With PBE, we obtain for Au2Na3Ag3Se4 (Cm) a mean distance from the Au site to its 11 nearest neighbours of 3.467 Å.